Gd1 Rb1 Se3 Zn1 (Cmcm) by r2SCAN+rVV10 -> electron density of states mass 3.3 m_e, effective density of conduction states at 300 K 1.5e+20 per cm³, distance to the next conduction band of its spin 0.00 eV, hole mass 0.73 m_e, hole density of states mass 1.3 m_e, effective density of valence states at 300 K 3.7e+19 per cm³
PdSc3O6 (R-3) by r2SCAN meta-GGA -> electron density of states mass 18 m_e, effective density of conduction states at 300 K 1.9e+21 per cm³, distance to the next conduction band of its spin 0.00 eV, hole mass 22 m_e, hole density of states mass 17 m_e, effective density of valence states at 300 K 1.7e+21 per cm³